Calculated properties

H interstitial in amorphous SnO2, simulation cell of 156 atoms, sample ID 3, Fermi level at the conduction band bottom, energies vs. ½H2 by HSE06 (remark: a learned potential made the glass; not checked against measurements) → formation energy of the energetically most favourable site, charge +1 -1.82 eV, minimum formation energy across sites in the -1 charge state, excluding non-hydride configurations at -1 0.93 eV
interstitial H in amorphous InGaZnO4 (cooling rate of 270 × 10¹² K/s), simulation cell of 168 atoms, sample ID 6, Fermi level at the conduction band bottom, energies vs. ½H2 by HISS (remark: a learned potential made the glass; not checked against measurements) → formation energy of the energetically most favourable site, charge +1 -1.15 eV
interstitial H in amorphous In2O3 (in cells of 150 atoms), simulation cell of 150 atoms, sample ID 2, Fermi level at the conduction band bottom, energies vs. ½H2 by r2SCAN (remark: a learned potential made the glass; not checked against measurements) → formation energy of the energetically most favourable site, charge +1 -1.94 eV, minimum formation energy across sites in the -1 charge state, excluding non-hydride configurations at -1 1.27 eV